First-principles data

monoclinic Rb2(PF6)Cl (space group C2/m) | DFT (r2SCAN) | mean electron effective mass: 0.53 electron masses